Calculated properties

atomic Cl adsorbed on bare CoSi2(111), ending in a Si-Co-Si trilayer, surface concentration 0.91E14 cm-2; rev-vdW-DF2 (remark: not checked against measurements); adsorption energy (negative if bound): -3.30 eV; adsorption energy (against half a free Cl2 molecule): -1.88 eV
CH3Cl adsorbed on Si-terminated MnP-type RhSi(011) (axes b < a < c); rev-vdW-DF2 (remark: this method missed its lab check); adsorption energy (negative if bound): -0.44 eV; formation energy (against CH4(g), HCl(g) and H2(g)): 0.41 eV
Cu(111) with adsorbed InI₃ and no other surface species or termination layer, undissociated, 1.14 molecules/nm²; vdW-DF2 (remark: the same calculation in r2SCAN+rVV10 missed its lab check; partly dissociated, with a bond stretched by over 18%; counts from the monomer, though the vapour can be largely dimers; at best metastable, as a reacted form is lower in r2SCAN+rVV10); adsorption energy (negative if bound): -2.33 eV
Al(CH3CH(CH2)CH3)2(N(CH3)2) adsorbed on Al-terminated Al3Ta(110); r2SCAN+rVV10//rev-vdW-DF2 (remark: the same calculation in rev-vdW-DF2 missed its lab check); adsorption energy (negative if bound): -2.28 eV; formation energy (against Al(s), CH4(g), NH3(g) and H2(g)): 5.35 eV
GaMe3 adsorbed on Si(110), with one H on each top Si atom, undissociated, 0.80 molecules/nm²; r2SCAN+rVV10 (remark: not checked against measurements); adsorption energy (negative if bound): -0.41 eV
COS adsorbate on NH₂/NH-terminated β-Si₃N₄(0001) (6.0 NH₂ nm⁻², 6.0 NH nm⁻²), undissociated, 0.67 molecules/nm²; HSE06-D3//r2SCAN+rVV10 (remark: not checked against measurements); adsorption energy (negative if bound): -0.30 eV
H on the clean (001) surface of monoclinic HfO₂, surface concentration 0.95E14 cm-2; rev-vdW-DF2//r2SCAN+rVV10 (remark: not checked against measurements; the surface is metastable, as it has a lower form); adsorption energy (negative if bound): -1.57 eV; adsorption energy (against half a free H2 molecule): 0.86 eV
SiH₄ on amorphous Ta₂O₅ with 4.7 OH/nm², undissociated, 0.79 molecules/nm²; r2SCAN+rVV10 (remark: not checked against measurements; one small patch, and a learned potential made the glass; the surface is metastable, as it has a lower form); adsorption energy (negative if bound): -0.38 eV
adsorbed CO₂ on Al/Rh-terminated RhAl(110); RPBE//rev-vdW-DF2 (remark: the same calculation in rev-vdW-DF2 missed its lab check); adsorption energy (negative if bound): 0.32 eV; formation energy (against H2O(g), CH4(g) and H2(g)): 2.34 eV
CH₃CH(CH₃)CHC(CH₃)CH₃/Ru(101̄5); RPBE//rev-vdW-DF2 (remark: the same calculation in rev-vdW-DF2 missed its lab check); adsorption energy (negative if bound): -0.34 eV; formation energy (against CH4(g) and H2(g)): 5.64 eV
RuCp2 adsorbed on fluorinated α-Al2O3(0001), with 15.3 bridging F per nm², coverage 0.73 per nm², intact; r2SCAN+rVV10 (remark: not checked against measurements); adsorption energy (negative if bound): -0.42 eV
Ir(111) with adsorbed HF and no other surface species or termination layer, undissociated, 0.98 molecules/nm²; vdW-DF2 (remark: the same calculation in r2SCAN+rVV10 missed its lab check); adsorption energy (negative if bound): -0.15 eV
CH₃CH₂I adsorbed on the Mo(110) surface precovered with 2.9 × 10^14 (CH₃)₃CN/cm², in-plane cell area 1.75 nm²; RPBE//rev-vdW-DF2 (remark: the same calculation in rev-vdW-DF2 missed its lab check on clean surfaces); adsorption energy (negative if bound): 0.44 eV
Si-terminated MoSi₂(101̄1) slab (hexagonal bulk structure) with SiI₂ adsorbed; r2SCAN+rVV10//rev-vdW-DF2 (remark: the same calculation in rev-vdW-DF2 missed its lab check; the surface itself rearranges); adsorption energy (negative if bound): -3.02 eV; formation energy (against HI(g), SiH4(g) and H2(g)): -2.84 eV
benzotriazole adsorbed on α-cristobalite SiO2(101) with 4.9 single silanols per nm², undissociated, 0.61 molecules/nm²; RPBE-D3//r2SCAN+rVV10 (remark: the same calculation in r2SCAN+rVV10 missed its lab check); adsorption energy (negative if bound): -0.97 eV
H₂ adsorbed on the Rh(111) surface precovered with 3.0 × 10^14 PF₃/cm², in-plane cell area 1.01 nm²; optB88-vdW//rev-vdW-DF2 (remark: the same calculation in rev-vdW-DF2 missed its lab check on clean surfaces; it may split as it lands); adsorption energy (negative if bound): -0.40 eV; change in adsorption energy from the clean surface (positive if weaker): -0.01 eV